Computed values

HSE06 gives Lu on Hf's site next to interstitial Cu in monoclinic HfO2 (P21/c) (charge +1, spin 1/2, about C1 symmetry, nucleus: O with 1 Cu at 1.92 Å and 3 Hf at 2.14 to 2.21 Å, 1.92 Å from the atom with the most spin) a ¹⁷O isotropic hyperfine coupling constant of -40.5 MHz, an electron–nuclear dipolar coupling constant T for ¹⁷O (A∥ = A_iso + 2T) of -16.3 MHz, a ¹⁷O quadrupolar coupling constant CQ of -3.19 MHz, a nuclear quadrupole coupling asymmetry η of 0.89, a Voronoi atomic spin population ρ of 0.090 electrons and a net s-electron spin within the atom's projector augmented-wave sphere of 0.005 electrons. HSE06 predicts that a Ca substitutional on Al complexed with a H interstitial defect (Ca_Al–H_i) in α-aluminum oxide (charge -1, spin 1/2, about C1 symmetry, nucleus: O with 4 Al at 1.86 to 2.01 Å and 1 H at 2.01 Å, 2.01 Å from the atom with the most spin) (remark: this charge is never the stable one) has a ¹⁷O isotropic hyperfine coupling constant of -42.8 MHz, an electron–nuclear dipolar coupling constant T for ¹⁷O (A∥ = A_iso + 2T) of -9.96 MHz, a ¹⁷O quadrupolar coupling constant CQ of 2.12 MHz, a nuclear quadrupole coupling asymmetry η of 0.48, a Voronoi atomic spin population ρ of 0.054 electrons and a net s-electron spin within the atom's projector augmented-wave sphere of 0.005 electrons. r²SCAN on HSE06 geometries gives Mg on Zr's site next to Ta on Zr's site in monoclinic ZrO2 (P21/c) (charge 0, spin 1/2, about C1 symmetry, nucleus: O with 3 Zr at 2.06 to 2.22 Å, 2.64 Å from the atom with the most spin) (remark: this charge is never the stable one; in a test radical the isotropic part was over 25% off the all-electron value) a ¹⁷O isotropic hyperfine coupling constant of -18.3 MHz and an electron–nuclear dipolar coupling constant T for ¹⁷O (A∥ = A_iso + 2T) of -13.5 MHz.